Calculated properties

| compound | space group | method | remark | E_form [eV per atom] |
|---|---|---|---|---|
| HfZr3Pd8 | Immm | rVV10 | doubtful: it includes the strain energy of another functional's geometry | -0.75 |
| Mg3Pd4Al2 | P-3m1 | PET-MAD-S 1.6 (machine-learned potential) | - | -0.73 |
| VAg3 | Pm-3m | MS1 | - | 0.17 |
| Cs2NaLuF6 | Fm-3m | SevenNet-l3i5 (machine-learned potential) | - | -3.42 |
| Ca4MgSe5 | R-3m | DFT-r2SCAN | - | -2.14 |
| CdZn3SnO6 | R3m | vdW-DF2 | - | -1.53 |
| NaAcPb2Se2S2 | Imm2 | optB88-vdW | - | -1.30 |
| BaAuAl2Ge | I4mm | DFT-PBEsol | - | -0.60 |
| Zr2Au | C2/m | DFT-r2SCAN | - | -0.46 |
| W2CrSe4Te2 | P3m1 | DFT-r2SCAN | not the ground state; doubtful: it includes the strain energy of another functional's geometry | -0.38 |
| Ti5VAl2C4 | P3m1 | DFT-HSE06 | - | -0.90 |
| quaternary Heusler CrFeCoGe | F-43m | DFT-PBEsol | - | -0.11 |